Ta2N (ditantalum nitride) (No. 162), Cd_Ta, chemical potentials bounded by the elemental phases or spontaneous vacancy formation, competing compounds not considered | optB86b-vdW on r2SCAN geometries (remark: not checked against measurements) | solution energy (Ta-rich, Cd from bulk Cd) 3.29 eV | solution energy (N-rich, Cd from bulk Cd) 1.75 eV
near-interfacial H_i defect in the SiO2-on-4H-SiC(11-20) structure, depth 1.5 Å in 4H-SiC (interface 1), coordination 1C+1Si for q = +1, 2Si for q = -1 | DFT-r2SCAN (remark: one site in one model; a metastable level in HSE06; the same calculation in HSE06 missed its lab check) | transition level above valence band of 4H-SiC (+1/0) 1.67 eV | transition level above valence band of 4H-SiC (0/-1) 1.50 eV
Si2CN4 (silicon carbodiimide nitride) (No. 41), Nb_Si | r2SCAN with HSE06 band edges (remark: less sure for a partly filled d or f shell; the host's gap may be too narrow; this method missed its lab check) | transition level above valence band (+1/0) 2.78 eV | transition level below conduction band (+1/0) 3.00 eV | transition level above valence band (0/-1) 4.12 eV | transition level below conduction band (0/-1) 1.65 eV
cleavage of the Al–P bond by HF in water for the Al(OH)2(H2O)-PH2 cluster model of AlP, extra explicit waters: 3, etchant: 1 M, path: new group binds to the metal first | DLPNO-CCSD(T)/CBS//B3LYP-D4 plus ωB97M-V/SMD solvation (remark: this method missed its lab check; the change with temperature is unreliable; the metal has fewer neighbors than in many solids, so may react far more easily than its film; the metal may hold too few waters; ωB97M-V's barriers on metals are below measured ones) | log10 of the Eyring rate per bond in s⁻¹ (80 °C, 1 mol/L of etchant) 5.6
Al(iPr-amd)(CH3) adsorbed on Al-terminated NiAl(100), iPr-amd: N,N'-diisopropylacetamidinate | r2SCAN+rVV10//rev-vdW-DF2 (remark: the same calculation in rev-vdW-DF2 missed its lab check) | formation energy (against Al(s), CH4(g), NH3(g) and H2(g)) 4.62 eV
O vacancy near the interface of amorphous Al2O3 on cubic bixbyite In2O3(001), z = 1.1 Å into a-Al2O3 (z = 0 at interface 2), bonding neighbors: 3 Al, 1 In | TASK (remark: one site in one model; one charge is only metastable; a nearby site is lower; a lower state of another sort isn't counted; not converged with the cell's size; a charge may be bound only by the small cell; a lower structure may be missing; the same calculation in HSE06 missed its lab check) | transition level above valence band of bixbyite In2O3 (+2/+1) 3.68 eV
hydroxylated α-cristobalite SiO2(101) (single silanols, 4.9 OH/nm²), band of the C-C stretch of CH bonded to two C and Hf (the lower in wavenumber of 2 such; 2 modes per cell) at the reacting site after the step O-H* + HfCp2Me2 → O-Hf(C5H5)2Me* + CH4, A_cell = 1.6 nm² | r2SCAN+rVV10 (remark: not checked against measurements; the product may have lower forms) | infrared intensity (per cell, field normal to the surface) 1.3 km/mol
4H-SiC(000-1) with one H per top C atom, after an uptake of 6.1 O nm⁻², A = 0.98 nm² per surface cell | r2SCAN+rVV10 (remark: a rebuilt layer, which a real surface needn't reach; on the hexagonally stacked one of this polytype's two terraces; this coverage is unstable against its neighbours, or a lower structure was missed; this method missed its lab check on level shifts) | highest occupied level of the slab's upper half (relative to vacuum) -3.69 eV | lowest unoccupied level of the slab's upper half (relative to vacuum) -1.50 eV
hydroxylated anatase TiO2(001) (4.7 terminal OH nm⁻²), reaction O-H* + Ti(OEt)4 → O-Ti(OEt)3* + EtOH (first ligand exchange), lateral cell area of 1.28 nm² | HSE06-D3(BJ)//r2SCAN+rVV10 (remark: not checked against measurements; other bonds change too; the path is probably at a poor site) | reaction energy (from the separated reactants to the separated products) -1.16 eV | desorption energy of the gaseous product 0.50 eV
isolated Na adatom on single-layer WS2 | r2SCAN+rVV10 | distance to the nearest S atom (at its lowest site) 2.79 Å | height above the clean surface's outermost atom (at its lowest site) 2.11 Å | Bader charge (at its lowest site) 0.82 e | magnitude of its Hirshfeld spin moment (at its lowest site) 0.12 μB
α-aluminium oxide (No. 167), Si_Al-Cl_O, charge +1, spin 1/2, about C1 symmetry, nucleus: O with 1 Si at 1.73 Å and 3 Al at 1.87 to 2.18 Å, 1.73 Å from the atom with the most spin | r2SCAN on HSE06 geometries (remark: this charge is never the stable one) | quadrupole coupling eQVzz/h of ¹⁷O -3.32 MHz | net spin on the atom (in its Voronoi cell) 0.046 electrons
wurtzite ZnO doped with 8.33% Co on the cation sites, fully relaxed, single Zn44Co4O48 SQS | DFT-HSE06 (remark: not checked against measurements) | lattice constant a 3.251 Å | lattice constant c 5.220 Å
non-crystalline GeS2, reaction Ge-S + HBr → Ge-Br + H-S of one molecule with one Ge-S bond, at the bond with the lowest-energy activated complex found | r2SCAN on r2SCAN+rVV10 geometries (remark: barely checked against measurements; a learned potential made the glass; probably about 0.2 eV too low, to judge by coupled cluster on molecules; the molecule may have easier ways to react) | activation barrier (from the molecule's lowest state beside the bond) 0.03 eV
the reaction Ru(CH2CHCH2)2* → Ru(CH2CHCH2)* + CH2CHCH2* on Ru(0001) | optB88-vdW//rev-vdW-DF2 (remark: the same calculation in rev-vdW-DF2 missed its lab check; close to its periodic image, so may depend on the cell's size) | activation barrier from the adsorbed reactant 0.36 eV
hydroxylated (001) face of monoclinic-phase ZrO2 bearing 7.5 bridging OH groups per square nanometer, surface O atom (bonded to 2 Zr, and to Hf of the adsorbate; 0.3 Å below the adsorbate-free surface's top heavy atom) beside the adsorbed product of the step O-Hf(NEtMe)3* + H2O → O-Hf(NEtMe)2(OH)* + HNEtMe (earlier: Hf(NEtMe)4 binds at O-H and loses NEtMe as HNEtMe), surface coverage 0.93 nm⁻² | HSE06 ΔSCF on r2SCAN+rVV10 geometries (remark: its lab check passed, but had no case like this; the product may have lower forms) | core-level O 1s binding energy (from the vacuum level of the adsorbate-free surface, calibrated to one measured line) 535.10 eV | core-level O 1s binding-energy shift (relative to the substrate's own line) 0.05 eV
aminated monoclinic HfO2(001), with 3.8 bridging NH2 and 3.8 bridging OH per nm², band of the antisymmetric Si-C stretch of CH3 bonded to Si (mixed with the rock of CH3 bonded to Si; 2 modes per cell) at the reacting site after the step N-H* + SiMe3(NMe2) → N-SiMe3* + HNMe2, 1.1 nm² cell | rev-vdW-DF2 (remark: not checked against measurements; the product may have lower forms) | infrared intensity (per cell, field normal to the surface) 0.2 km/mol